First-principles data

[ωB97M-V//ωB97X-D3(BJ)] gas-phase dissociative electron attachment e⁻ + AsMe3 → AsMe2⁻ + CH3 (remark: not checked against measurements): 0 K thermochemical threshold energy = 2.10 eV
[B2GP-PLYP-D3(BJ)//ωB97X-D3(BJ)] gas-phase dissociative electron attachment e⁻ + ZrF(NMe2)2 → Zr(NMe2)2⁻ + F (remark: not checked against measurements; spin-contaminated): 0 K thermochemical threshold energy = 6.66 eV
[CCSD(T)//ωB97X-D3(BJ)] gas-phase dissociative ionization e⁻ + SiEt(NMe2) → Si(NMe2)⁺ + C2H5 + 2 e⁻ (remark: not checked against measurements): 0 K thermochemical threshold energy = 9.29 eV
[r2SCAN-D4//ωB97X-D3(BJ)] electron-induced loss of a singly charged fluorine cation from gas-phase CF2BrI leaving neutral CFBrI and 2 free electrons: 0 K thermochemical threshold energy = 22.17 eV
[PBE0-D3(BJ)//ωB97X-D3(BJ)] the gas-phase dissociative ionization e⁻ + CF3CHFCHF2 → CF3CHF + CHF2⁺ + 2 e⁻, parent molecule: 1,1,1,2,3,3-hexafluoropropane: 0 K thermochemical threshold energy = 12.46 eV
[r2SCAN-D4//ωB97X-D3(BJ)] dissociative (e,2e) reaction of gas-phase SnCl3(OCH2CF3) leading to neutral SnCl3 and structurally rearranged OCH2CF3⁺ (remark: not checked against measurements): 0 K thermochemical threshold energy = 10.85 eV
[B2GP-PLYP-D3(BJ)//ωB97X-D3(BJ)] the gas-phase dissociative ionization e⁻ + AlMe(AsH3) → AlMe⁺ + AsH3 + 2 e⁻ (remark: not checked against measurements): 0 K thermochemical threshold energy = 7.79 eV
[B2GP-PLYP-D3(BJ)//ωB97X-D3(BJ)] gas-phase dissociative electron attachment e⁻ + SiH(OMe)2 → SiH(OMe) + OCH3⁻ (remark: not checked against measurements): 0 K thermochemical threshold energy = 1.89 eV
[PBE0-D3(BJ)//ωB97X-D3(BJ)] O⁻ formation from gaseous N2O by electron-induced ion-pair dissociation, leaving N2⁺, parent molecule: nitrous oxide (remark: not checked against measurements): 0 K thermochemical threshold energy = 16.39 eV
[PBE0-D3(BJ)//ωB97X-D3(BJ)] gas-phase dissociative electron attachment e⁻ + SbH2(SiMe3) → SbH(SiMe3) + H⁻ (remark: not checked against measurements): 0 K thermochemical threshold energy = 2.12 eV
[PBE0-D3(BJ)//ωB97X-D3(BJ)] gas-phase ion-pair formation e⁻ + YCl2(OiPr) → YCl2⁻ + OiPr⁺ (rearranged) + e⁻ (remark: not checked against measurements): 0 K thermochemical threshold energy = 9.22 eV
[B2GP-PLYP-D3(BJ)//ωB97X-D3(BJ)] electron-induced loss of a singly charged oxygen cation from gas-phase IrO2Cl2 leaving neutral IrOCl2 and 2 free electrons (remark: not checked against measurements; spin-contaminated): 0 K thermochemical threshold energy = 16.72 eV